DFT results

The reaction N-H* + Mo(NMe2)4 → N-Mo(NMe2)3* + HNMe2 (Mo(NMe2)4 = tetrakis(dimethylamido)molybdenum) on AlN(0001), with NH2 on three in four of the top Al atoms and NH3 on the rest (1.00 nm² cell, gas at 10 Pa) was studied in transition-state theory on r2SCAN+rVV10 (remark: this method missed its lab check on sticking probabilities; a lower path may exist; crowded by its periodic images; its electronic state is in doubt; the polar slab has an unscreened field), where its activation energy of the reaction from the adsorbed state, from the local Arrhenius slope at 250 °C equals 1.56 eV, its lg(A/s⁻¹) for the forward reaction of the adsorbed reactant, T = 250 °C equals 9.0, its log10(k/s⁻¹) from the adsorbed state at 250 °C equals -6.0 and its log10 of the fraction of impinging molecules that react at 250 °C equals -18.0.
the Ti + Xe system (two neutral atoms in free space) (lowest-energy electronic solution found, classical scattering integral over the repulsive part of the pair potential, Xe impact on Ti at rest, energy as E_lab) was studied in scalar-relativistic r2SCAN (remark: not checked against measurements), where its nuclear stopping cross-section ε_n at an incident energy of 374 eV equals 729 eV Å², its nuclear stopping cross-section ε_n at an incident energy of 1123 eV equals 1310 eV Å², its nuclear stopping cross-section ε_n at an incident energy of 3743 eV equals 2190 eV Å² and its nuclear stopping cross-section ε_n at an incident energy of 11229 eV equals 3350 eV Å².
Within r2SCAN ΔSCF on r2SCAN+rVV10 geometries, a Cl atom (in Cl3Ti; bonded to Ti; one of 2 alike) of the adsorbed product of the step O-H* + TiCl4 → O-TiCl3* + HCl on InGaZnO₄ (amorphous, 6.9 surface OH per nm²) (θ = 0.86 nm⁻²) (remark: not checked against measurements; one small patch, and a learned potential made the glass; the surface is metastable, as it has a lower form; the product may have lower forms) is found to have a ΔBE(Cl 2p3/2) vs. Cl bonded to Ti in TiCl₄(g) of -2.58 eV, an initial-state part of BE(Cl 2p3/2) − BE(2p3/2 of Ti-bonded Cl in TiCl₄ gas) of -1.64 eV and a final-state component ΔE_final of the Cl 2p3/2 shift from Cl bonded to Ti in TiCl₄ gas of -0.94 eV.
Within r2SCAN+rVV10, wurtzite AlN with B on 8.33% of the cation sites and La on 8.33% of the cation sites (stress-free, one quasi-random Al40B4La4N48 cell) is found to have an open-circuit longitudinal sound velocity along the c axis of 9.68 km s⁻¹.
An O atom (in Cl3MoO; bonded to Mo) of the adsorbed product of the step O-H* + MoOCl4 → O-MoOCl3* + HCl on (101) face of alpha-cristobalite SiO₂ carrying 4.9 hydroxyls per square nanometre as single silanols (θ = 0.61 nm⁻²) was studied in PBEsol ΔSCF on r2SCAN+rVV10 geometries (remark: its lab check passed, but had no case like this; the product may have lower forms; less sure, as electrons probably drifted into a level that the hole pulls down), where its O 1s core-level binding energy (CLBE, from the surface's pre-adsorption vacuum level, aligned to one measured peak) equals 538.39 eV and its ΔBE(O 1s) vs. the substrate peak equals 0.45 eV.
Within ωB97M-V/SMD//B3LYP-D4, the aqueous cleavage of the Ge-O bond of GeF3-OGe(OH)3 (a cluster model of GeO2) by F⁻ (3 further explicit waters, etchant at 1 mol/L, associative path) (remark: this method missed its lab check) is found to have a relative Gibbs energy of TS4 (Ge-O bond breaking, 25 °C, separated reactants set to zero) of -53.2 kJ/mol and a Gibbs free energy change from the separated reactants to the product complex at 25 °C of -81.3 kJ/mol.
Within LDA, wz-AlN:Mg,Ta with 16.7% Mg and 8.33% Ta as percentages of all cation sites ((0001) film, 0% epitaxial strain, one Al₃₆Mg₈Ta₄N₄₈ SQS supercell) (remark: not checked against measurements) is found to have a cell parameter a of 3.163 Å and a lattice constant c of 4.986 Å.
ZrO₂:Te (Pca2₁, Te on 6.25% of cation sites) (zero external stress, single Zr₃₀Te₂O₆₄ SQS cell, lowest-lying free (unconstrained) switching path found, 32-f.u. cell) was studied in PBEsol (remark: not checked against measurements), where its polarisation switching barrier equals 48.9 meV per formula unit.
rutile TiO₂ ((101) film strained 25% of the way to the lattice of IrO2, space group P21/c, the ideal rutile cell's axes) was studied in LDA (remark: the same calculation in r2SCAN+rVV10 missed its lab check; r2SCAN+rVV10 missed a lab check of how strain shifts anatase's soft mode; undoped rutile TiO2 comes out much too soft), where its soft phonon frequency for polarization along a equals 127 cm^-1, its frequency of the soft mode polarized along b equals 136 cm^-1, its ω_soft (E ∥ c) equals 127 cm^-1, its soft-mode fraction of the ionic dielectric tensor component ε_ion,aa equals 0.30, its soft-mode share of the b-axis lattice permittivity equals 0.97 and its ratio of the soft-mode dielectric strength to the ionic permittivity along c equals 0.72.
the process Mo(NH₂)I₄(a) → Mo(HI)(NH)I₃(a) on a β-Mo₂N(001) slab terminated by Mo/N was studied in r2SCAN+rVV10//rev-vdW-DF2 (remark: the same calculation in rev-vdW-DF2 missed its lab check; only an estimate, as no saddle converged), where its activation energy from the adsorbed reactant equals 1.85 eV.
Within LDA, rutile TiO2 with 2 Sc for Ti and 1 O vacancy in 8 formula units (lowest arrangement found, (110) film clamped to the lattice of MoO2, space group Cm, the ideal rutile cell's axes a ≤ b, single domain at 0 K and fixed strain) (remark: the same calculation in r2SCAN+rVV10 missed its lab check; for one orientation of the dopants; undoped rutile TiO2 comes out much too soft) is found to have an avg. static dielectric constant κ of 28.9, a static dielectric constant perpendicular to the film of 10.7, a static ε_r (E ∥ a) of 31.4, a static κ along the b axis of 30.7 and a static permittivity parallel to the c axis of 24.6.
S at the Σ27 (115)[1-10] symmetric tilt grain boundary in fcc Cu (sitting substitutionally on Cu positions, solute excess counted as 1.0 solute atoms per nm²) was studied in PBEsol + Landauer transport (remark: the same calculation in r2SCAN missed its lab check on pure metals' clean boundaries; may depend on the cell's size; may not be converged; the boundary changed form in its last relaxation), where its excess specific resistance relative to the clean boundary equals 0.125 fΩ m², its Sharvin-corrected specific resistance equals 0.246 fΩ m², its average reflection probability R equals 21.8 % and its areal Landauer conductance equals 0.8859 ×10¹⁵ S/m².
Within LDA, the anatase modification of TiO₂ ((001)-oriented film under -2% biaxial strain, space group I41/amd, axes of the ideal anatase cell with a ≤ b, single domain, 0 K, constant strain) (remark: the same calculation in r2SCAN+rVV10 missed its lab check) is found to have an effective dielectric constant perpendicular to the film plane over a ±1 MV/cm field range of 26.9, an out-of-plane induced polarization at 1 MV/cm of 2.29 μC/cm² and an ESD (1 MV/cm, field normal to film) of 1.15 J/cm³.
Within HISS, one H substituting for O in amorphous In-Ga-Zn oxide (In:Ga:Zn = 2:3:1) (averaged over sites, E_F = CBM, ½O₂ and ½H₂ references) (remark: a learned potential made the glass; not checked against measurements) is found to have an E_f (q = +1) of 3.89 eV.
Au₂HfAl (Fm3̄m) (cell and coordinates from the r²SCAN meta-GGA) was studied in PBEsol (remark: the lattice has imaginary phonons at 295 K in one or more functionals), where its ballistic conductance per unit area across the (001) plane equals 0.528 ×10¹⁵ S/m², its ballistic conductance per unit area across the (110) plane equals 0.556 ×10¹⁵ S/m² and its ballistic conductance per unit area across the (111) plane equals 0.588 ×10¹⁵ S/m².
SiH3(NEt2) adsorbed on a free monolayer of MoS2 (associative (non-dissociative) adsorption at 0.72 nm⁻²) was studied in HSE06-D3//r2SCAN+rVV10 (remark: not checked against measurements), where its E_ad (negative values indicate attraction to the surface) equals -0.72 eV.
adsorbed IrF₆ on Ir(111) with preadsorbed F at 9.7 atoms/nm² (slab area 1.03 × 10⁻¹⁴ cm² per cell) was studied in r2SCAN+rVV10//rev-vdW-DF2 (remark: the same calculation in rev-vdW-DF2 missed its lab check on clean surfaces), where its adsorption energy, with more negative values meaning stronger binding equals -2.89 eV and its adsorption energy difference from the bare surface (positive if weaker) equals 0.02 eV.
cyclo[C(CHCH)CHCHCHCH]* + * → cyclo[C(CCH)CHCHCHCH]* + H* on CoAl(110) (Al/Co-terminated) was studied in r2SCAN+rVV10//rev-vdW-DF2 (remark: the same calculation in rev-vdW-DF2 missed its lab check; the slab's lower magnetic state isn't used), where its activation energy from the adsorbed reactant equals 0.59 eV.
anatase TiO₂:Sc,W (2 Sc and 1 W at Ti sites, 16-formula-unit cell) (lowest-energy configuration found, relaxed to zero stress, space group P4̄m2, parent anatase axes with a ≤ b, single domain at 0 K and constant strain) was studied in LDA (remark: the same calculation in r2SCAN+rVV10 missed its lab check; functionals give different space groups), where its dielectric constant along b between fields of ±1 MV/cm equals 58.1, its change in polarization along b on applying 1 MV/cm equals 5.06 μC/cm² and its volumetric capacitive energy density at 1 MV cm⁻¹ along b equals 2.37 J/cm³.
the Si dangling bond with one Ge, one O and one Si neighbour near the interface of HfO₂/SiO₂ on (001)-oriented Si₀.₅Ge₀.₅ strained to Si (d = 0.4 Å from interface 4 into Si₀.₅Ge₀.₅, lower Si₀.₅Ge₀.₅(001)/SiO₂ interface) was studied in TASK (remark: one site in one model; the same calculation in HSE06 failed its lab check on Si and SiC), where its effective correlation energy U_eff at charge state 0 equals 0.85 eV.
the gas-phase dissociative electron attachment e⁻ + FeCpCl(CO) → FeCp(CO)⁻ + Cl was studied in ωB97M-V//ωB97X-D3(BJ) (remark: not checked against measurements; a ground state's spin is unsure; spin-contaminated), where its thermodynamic threshold energy at 0 K equals 2.90 eV.
Within RPBE//rev-vdW-DF2, the reaction CHCHCHCCH* → CHCCH* + C2H2* on Si-terminated TaSi2(10-12) (remark: not checked against measurements; the surface itself rearranges) is found to have a reaction energy with each species adsorbed separately of -0.15 eV.
The ligand transfer F* + SiHCl(CH3)2 → H* + SiFCl(CH3)2, which hands H to a top Al atom (originally bonded to 3 O and 3 F) on fluorinated α-Al₂O₃(0001) with 15.3×10¹⁴ F/cm² (periodic surface cell, 1.37 nm² in area) was studied in transition-state theory on HSE06-D3(BJ)//r2SCAN+rVV10 (remark: r2SCAN+rVV10 missed its lab check on barriers), where its log10(k/s⁻¹) from the adsorbed state at 150 °C equals -22.7, its log10(k/s⁻¹) from the adsorbed state at 250 °C equals -15.9 and its log10(k/s⁻¹) from the adsorbed state at 350 °C equals -11.3.
Within DD-RSH-CAM, a Gd dopant on a Ge site in cristobalite-like GeSe2 (I-42d) (remark: this method missed its lab check) is found to have a highest thermodynamically stable charge state of 1 e and a lower end of the stable charge-state range of -1 e.
The initial uptake of bis(acetylacetonato)dicarbonylruthenium with no inhibitor on bare Ru(0001) surface relative to the β-Si₃N₄(0001) surface with OH and NH densities of 6.0 and 6.0 nm⁻² (precursor pressure at the surface 10 Pa) was studied in transition-state theory on r2SCAN+rVV10 (no better than guessing on published processes) (remark: this method missed its lab check on sticking probabilities; first steps on ideal surfaces, not a film's selectivity; the slab has a lower form; this approach missed its lab check on selectivity; uptake on Ru(0001) may be too high; uptake on hydroxylated Si3N4 may be too low), where its lg of the uptake rate on Ru(0001) relative to that on hydroxylated Si₃N₄, at 150 °C equals 11.5, its lg of the uptake rate on Ru(0001) relative to that on hydroxylated Si₃N₄, at 250 °C equals 10.1 and its lg of the uptake rate on Ru(0001) relative to that on hydroxylated Si₃N₄, at 350 °C equals 9.5.
Within HSE06 (relaxed in HSE06), an interstitial O2 molecule in amorphous In2O3 (at a site beside a void where it rests at charge 0 as a triplet O2 molecule, with O bonded to no metal, and O bonded to In at 2.62 Å) (remark: a learned potential made the glass; not checked against measurements, and a related check on crystals missed; one site in one model) is found to have an effective correlation energy U of -0.46 eV.
Within RPBE//r2SCAN+rVV10, the reaction B(C2H5)3(g) → B(C2H5)2* + C2H5* (dissociative adsorption; B(C2H5)2 goes to the N atom and C2H5 to the Ga atom) at two bonded surface atoms (bare Ga and bare N) on GaN(101̄0) clean surface (slab model with a 1.32 nm² lateral cell) (remark: not checked against measurements) is found to have an E_ads of the unreacted molecule (negative = bound) of 0.24 eV and a reaction energy relative to the separated reactants of -0.93 eV.
Within ωB97M-V//ωB97X-D3(BJ), gaseous Y(OH)3 (name: trihydroxoyttrium) (remark: a structure keeps a stray imaginary mode) is found to have a weight of Y-centered 5s orbitals in the relaxed anion's excess-electron orbital of 44 %, a weight of Y-centered 4d orbitals in the relaxed anion's excess-electron orbital of 15 %, a proportion of the added electron's orbital lying outside the occupied shells of the free atoms at the optimized anion geometry of 39 % and an excess-electron orbital RMS radius (optimised anion) of 3.2 Å.
Within r2SCAN+rVV10, the reaction CH3* + H* → CH4(g) (recombinative desorption) at two top atoms that surface each other across a trough (Ga-CH3 and As-H) on otherwise clean GaAs(110) surface (slab model with a 1.35 nm² lateral cell) (remark: this method missed its lab check on barriers) is found to have a barrier height of 1.11 eV and a reverse reaction barrier relative to the adsorbed product state of 1.86 eV.
An O atom (bonded to 2 In and 1 Ga; 3.05 Å from the defect) at an O vacancy (charge 0; the missing O was bonded to 2 In and 1 Ga; nearest metals In at 1.7 Å, In at 1.7 Å, Ga at 2.6 Å, Ga at 3.1 Å and Ga at 3.3 Å) in amorphous In-Ga oxide (In:Ga = 2:1) was studied in r2SCAN (remark: such values missed their lab check; a learned potential made the glass; it may ionize in a larger cell), where its NQCC C_Q for ¹⁷O equals 5.93 MHz and its asymmetry parameter η of the electric field gradient tensor equals 0.25.
Within ωB97M-V/C-PCM//B3LYP-D4, aqueous H₂O₂ oxidation of the Si-C bond in a Si(OH)₃-CH₃ cluster representing low-k SiCOH (multistep oxidation in 1 M etchant with 3 extra explicit solvent waters) (remark: this method missed its lab check) is found to have a ΔG(separated reactants → reactant complex) at 25 °C of 15.9 kJ/mol, a ΔG(separated reactants → intermediate adduct) at 25 °C of 105.8 kJ/mol and a Gibbs free energy change from the separated reactants to the product complex at 25 °C of -322.2 kJ/mol.
Within HSE06-D3(BJ)//r2SCAN+rVV10, the reaction O-H* + Ti(OiPr)4 → O-Ti(OiPr)3* + iPrOH (first ligand exchange) on monoclinic HfO₂(1̄11) with hydroxyl coverages of 2.3 OH/nm² (terminal) and 2.3 OH/nm² (bridging) (slab model with a 1.31 nm² lateral cell) (remark: r2SCAN+rVV10 missed its lab check on barriers) is found to have an activation energy from the adsorbed state of 0.76 eV, an apparent activation energy (TS relative to the separated reactants) of -2.73 eV and a reverse reaction barrier relative to the adsorbed product state of 0.14 eV.